Simulation summary

Within PBE0-D3(BJ)//ωB97X-D3(BJ), the gas-phase dissociative ionization e⁻ + Ru(PhEt)(dmbd) → Ru(dmbd) + PhEt⁺ + 2 e⁻ (PhEt: ethylbenzene, dmbd: 2,3-dimethylbutadiene) (remark: not checked against measurements) is found to have a thermochemical threshold at 0 K of 11.61 eV.
solid Ga2(C10H22N2O2)(iPr)4 (C10H22N2O2 has SMILES CC(C)(C)N([O-])CCN([O-])C(C)(C)C) (molecular crystal, space group P21/c, 4 formula units per primitive cell) was studied in rev-vdW-DF2, where its mean bond length ⟨d(Ga–O)⟩ equals 1.948 Å, its mean bond length ⟨d(Ga–C)⟩ equals 2.015 Å, its mean bond length ⟨d(Ga–N)⟩ equals 2.122 Å, its shortest C···H contact between neighbouring molecules equals 2.64 Å, its nearest H–H distance between neighbouring molecules equals 2.17 Å and its nearest C–C distance between neighbouring molecules equals 3.32 Å.